crystal, symmetry, system, theory, remark, result
zinc-blende BN, -, "substitutional C on the N site, minimum-energy configuration at every charge state", DD-r2SCAN, not checked against measurements, "(0/-) level relative to the valence band maximum 1.38 eV; d(ET − EV)/dp, 0/-1 level 0 meV/GPa; d[EC − ε(0/-1)]/dP 4 meV/GPa"
process AsO2I(g) + e⁻ → AsOI(g) + O⁺(g) + 2e⁻, -, -, ωB97M-V//ωB97X-D3(BJ), not checked against measurements, thermodynamic threshold energy at 0 K 16.65 eV
"fluorinated anatase TiO2(101), with 5.2 terminal F and 5.2 bridging F per nm²", -, -, PBEsol ΔSCF on r2SCAN+rVV10 geometries, "its lab check passed, but had no case like this", "O 1s binding energy (interior line, about 8 Å deep, referenced to the vacuum level, calibrated to one measured line) 537.26 eV"
phosphosilicate glass (PSG) with P:Si = 1:8 (Si32P4O74 model), -, "reaction Si-O + HCl → Si-Cl + H-O of one molecule with one Si-O bond, one site chosen for a low-lying TS, d(Si–O) = 1.63 Å, ∠Si–O–Si = 137°, 4 O on the attacked Si, 2 Si on the leaving O", PBE0-D3(BJ) on r2SCAN+rVV10 geometries, the glass is a bond-switching model, computed HOMO–LUMO gap at Γ of the initial molecule-free cell 7.79 eV; computed Γ–Γ gap of the periodic cell at the reactant-complex geometry 7.80 eV; computed supercell band gap at Γ in the product state 7.62 eV
"Nb-substituted InGaZnO4 (R3m, 25% of the Zn sublattice, 3.1×10²¹ cm⁻³)", -, "crystal with separate Ga and Zn layers, neutral dopants in a periodic supercell, undoped r2SCAN lattice parameters, without SOC", LAK on r2SCAN geometries, not checked against measurements, Fermi level relative to the conduction band minimum of the undoped host at the same electron concentration with a jellium background 1.961 eV
"Si-doped, O-deficient polar orthorhombic Pca2_1 ZrO2 with Si on 6.25% of cation sites and uncompensated vacancies on 1.56% of O sites", -, "no applied stress, one quasirandom Zr30Si2O63 supercell, lowest-energy route found for polarity inversion of 32 f.u., path unconstrained", HSE06 on r2SCAN+rVV10 geometries, not checked against measurements; the saddle is unconfirmed; a path that begins at a vacancy wasn't tried, ΔEsw (switching barrier) 84.8 meV per formula unit
"interstitial Zn atom in amorphous hydrogenated silicon nitride, a-SiN:H, containing 20 at.% H", -, "ensemble mean over amorphous models, lowest-energy site in each", r2SCAN+rVV10 on r2SCAN geometries, not checked against measurements; the glass is a bond-switching model; the guest binds to a flaw of the glass in some cells, (2+/0) level relative to the valence band maximum 1.42 eV
Zr-substituted wurtzite Al0.75Sc0.25N (cation-site fraction 6.25%) with compensating cation vacancies (cation-site fraction 2.08%), -, "(0001) layer biaxially strained by -2%, one quasi-random Al32Sc12Zr3N48 structure, one polar domain", GGA-PBEsol, the same calculation in r2SCAN+rVV10 missed its lab check, "out-of-plane d33,f of a substrate-clamped film 10.88 pm/V"
interstitial oxygen impurity at the [010]-axis (101) symmetric tilt boundary in θ-CuAl2, -, solute coverage 1.08 atoms/nm², LAK + Landauer transport, the same calculation in r2SCAN missed its lab check on pure metals' clean boundaries; a lower structure of the clean boundary exists, ΔγGB (specific resistance change from the clean GB) 0.071 fΩ m²; area-normalized resistance 0.749 fΩ m²; average probability of electron reflection 41.8 %; Landauer conductance per unit cross-sectional area 0.5575 ×10¹⁵ S/m²
baddeleyite (ZrO2), -, "substitutional Os on the Zr site, spin magnetic moments of 0 and 1 μB in charge states -2 and -3, respectively, metastable in charge state -2", DD-r2SCAN, a lower electronic state was found; one charge is never the lowest (negative U); the host also self-traps holes; such values missed their lab check, "vertical PL energy, valence band hole captured by the defect at q = -3 2.99 eV"
InGaZnO4 in a low-density amorphous state at 4.75 g/cm³, -, "In atom (bonded to 5 O; to 6 O without the defect; 2.62 Å from the defect) at an O vacancy holding two H (charge +2; as one H on metal and a hydroxyl; the missing O was bonded to 2 In, 1 Ga and 1 Zn; nearest metals Zn at 2.0 Å, Ga at 2.1 Å, In at 2.6 Å, In at 2.7 Å and Ga at 3.3 Å)", LAK on r2SCAN geometries, "such values missed their lab check, which had only other elements; a learned potential made the glass; the sign means little, as η is near 1", nuclear quadrupole interaction constant C_Q(¹¹⁵In) 211 MHz
gas-phase dissociative attachment (e + Sc(SH)3 → SH + Sc(SH)2⁻), -, -, r2SCAN-D4//ωB97X-D3(BJ), not checked against measurements, thermodynamic threshold energy at 0 K 2.70 eV
amorphous In-Ga-O with In:Ga = 1:2, -, "O atom (neighbours Ga at 1.80 Å (which has 4 O), Ga at 1.82 Å (3 O); 2.83 Å from the defect) at an O vacancy (charge +1; the missing O was bonded to 2 In and 2 Ga; nearest metals Ga at 1.7 Å, In at 2.0 Å, In at 2.4 Å, Ga at 2.5 Å and Ga at 3.4 Å)", r2SCAN meta-GGA, not checked against measurements; a learned potential made the glass; this form is never the stable one in HSE06, isotropic ¹⁷O hyperfine constant a_iso -19.7 MHz; ¹⁷O hyperfine principal value (smallest in magnitude) -4.7 MHz; principal ¹⁷O hyperfine coupling constant of intermediate magnitude -5.1 MHz; ¹⁷O HFC tensor principal value of greatest magnitude -49.5 MHz
"Si3N4 (amorphous, 4.3 NH2 + 4.3 NH per nm²)", -, "C atom (in C4F5; bonded to 2 F and C) of reacted hexafluorobutadiene (split into C4F5 (on N) and F (on Si)), surface concentration Γ = 0.86 nm⁻²", PBEsol ΔSCF on r2SCAN+rVV10 geometries, "not checked against measurements; one small patch, and a learned potential made the glass; the surface is metastable, as it has a lower form; other products may be lower; less sure, as electrons probably drifted into a level that the hole pulls down", C 1s XPS chemical shift referenced to the C atom bonded to C and 2 F in the free C4F6 molecule -2.48 eV
CHClBr⁻ + Br dissociation channel of electron attachment to an isolated CHClBr2 molecule, -, -, PBE0-D3(BJ)//ωB97X-D3(BJ), not checked against measurements, thermodynamic threshold energy at 0 K 1.10 eV
bixbyite In2O3, Ia-3, "pair made of substitutional N on the O site and a vacancy on the In sublattice, C1-symmetric defect with net charge +2", HSE06 at r2SCAN's lattice, "the defect has a further local mode, which wasn't calculated", average distance between the defect N atom and 2 neighboring O atoms 1.245 Å